DFT-HSE06 run on GaAl2P3(010) surface (Cmc21), film thickness 10.0 Å finished: calculated band gap = 2.51 eV
r2SCAN+rVV10 run on chromium dibromide(001) surface (P42/mnm), film thickness 3.7 Å finished: electron affinity = 4.75 eV
HISS run on CaRh2Ge2 (I4/mmm) finished: density of states within about 0.4 eV of the Fermi level = 0.228 states/eV per atom
DFT-PBEsol run on URe3O12 (Im-3m) (remark: doubtful: the cell and its end members may not have kept one structure) finished: energy of mixing from UO3 and ReO3 in the Pm-3m structure = 129.7 meV/atom
DFT-r2SCAN run on YScSe2 (R3m), neutral Se vacancy (site 2 of 2), supercell size: 28 atoms finished: mean outward shift of the defect site's first shell of neighbours = 0.015 Å, largest shift of a host atom = 0.036 Å
HISS run on HfPdCu(110) surface (I4mm), film thickness 11.9 Å (remark: doubtful: it includes the strain energy of another functional's geometry) finished: surface energy = 1.77 J/m²
DFT (LDA) run on In2Ga4Te5Se, sheet (remark: doubtful) finished: electron affinity = 3.90 eV
DFT-r2SCAN run on Ti3TaSn2 (P-3m1) finished: volume = 18.1 Å³ per atom
DFT-r2SCAN run on NbTi5Si6 (Immm), As substituting for Si (site 1 of 3), 1 in 12 finished: substitution energy = 0.00 eV
HISS run on PtS2Cl2 (C2/m), ultrathin sheet, 4 monolayers finished: calculated band gap = 1.79 eV
MACE-MPA-0+D3(BJ) (machine-learned potential) run on LaSc3N2O3 (Cm) finished: volume = 13.5 Å³ per atom
r2SCAN+rVV10 run on WMoS3Te (R3m), neutral S vacancy (site 3 of 3), supercell size: 24 atoms finished: mean outward shift of the defect site's first shell of neighbours = -0.044 Å, largest shift of a host atom = 0.044 Å
DFT (LDA) run on Ni3InBi(11-20) surface (P-6m2), film thickness 4.3 Å finished: work function = 4.32 eV
DFT-r2SCAN run on Sn2Si5C6Ge (R3m) finished: density of states within about 0.4 eV of the Fermi level = 0.089 states/eV per atom
DFT-r2SCAN run on MoCoPt14 (P4/mmm), neutral Co-on-Pt antisite defect (site 2 of 5), supercell size: 32 atoms finished: mean outward shift of the defect site's first shell of neighbours = -0.035 Å, largest shift of a host atom = 0.040 Å
DFT-r2SCAN run on niobium mononitride (P-62m), substitutional Ta impurity at the Nb site (3-fold site), 1 out of 18 finished: lattice constant a = 5.225 Å, lattice constant c = 2.909 Å, mean distance from the doped site to its 3 nearest neighbours = 2.028 Å, change in volume per atom = -0.001 %
HISS run on B3N2P(100) surface (I-4m2), film thickness 5.5 Å finished: ionization energy = 5.33 eV
SOGGA run on ZrNi2Ge3 (I4/mmm) (remark: doubtful: it includes the strain energy of another functional's geometry) finished: formation energy = -0.60 eV per atom
DFT-PBEsol run on NbPt12Zn3 (P4/mmm), Ga substituting for Pt (site 2 of 5), 1 in 24 finished: density of states within about 0.4 eV of the Fermi level = 0.597 states/eV per atom
DFT-PBEsol run on Pt4Zn3Ga(100) surface (I4/mmm), film thickness 8.0 Å finished: surface energy = 1.77 J/m²
vdW-DF2 run on In3GaSe4 (P-6m2), Sb substituting for Se (site 1 of 4), 1 in 24 (remark: doubtful) finished: net spin moment of the cell = 0.100 μB, largest spin moment on one atom = 0.018 μB
DFT-HSE06 run on LiMgBN2(100) surface (I-4m2), film thickness 7.6 Å finished: mean distance to the nearest neighbour = 1.605 Å, distance between the film's outermost nuclei = 5.762 Å, shortest distance between two atoms = 1.317 Å
DFT (LDA) run on Y2CS (P63/mmc), As substituting for C, 1 in 8 finished: calculated gap between filled and empty levels = 0.000 eV
MS-PBEl run on CoNi2Cu3Al6 (Cmmm), neutral Ni-on-Cu antisite defect (next to 8 Al, 3 Cu and 3 Ni), supercell size: 24 atoms finished: density of states within about 0.4 eV of the Fermi level = 0.306 states/eV per atom, spin polarisation near the Fermi level = -8.38 %, net spin moment of the cell = 1.846 μB, largest spin moment on one atom = 0.963 μB
r2SCAN+D3(BJ) run on Sb2STe2 (Pm), ultrathin sheet, 2 monolayers (remark: doubtful) finished: ionization energy = 5.36 eV
PET-OMAD-S (machine-learned potential) run on Zr4ZnN3 (P63/mmc), neutral Zn interstitial, 48-atom host supercell, chemical potentials taken from the elemental phases finished: formation energy = -0.82 eV
MACE-MPA-0 (machine-learned potential) run on silver(I) nitrate (R-3c), neutral N vacancy, 30-atom host supercell, chemical potentials taken from the elemental phases finished: formation energy = 2.38 eV
DFT-PBEsol run on BaAg2HfSe4 (I222) (remark: doubtful) finished: mean electronic relative permittivity = 8.333, long-wavelength refractive index (mean over directions) = 2.887
r2SCANh run on CsInVCl6 (P312) (remark: not the ground state) finished: calculated widest gap near the Fermi level = 2.465 eV, calculated gap between filled and empty levels = 2.465 eV, largest spin moment on one atom = 2.608 μB
PET-OMat-S+D3(BJ) (machine-learned potential) run on Pt2AgS3 (P-3m1) finished: formation energy = -0.39 eV per atom
SCAN run on LiPdH (P4/mmm), neutral O at an interstitial site, 48-atom host supercell, chemical potentials taken from the elemental phases (remark: doubtful: it includes the strain energy of another functional's geometry) finished: formation energy = -2.72 eV
DFT-PBEsol run on Cs2AuMnBr6 (I4/mmm), neutral Au interstitial, 30-atom cell finished: net spin moment of the cell = 13 μB, largest spin moment on one atom = 4.022 μB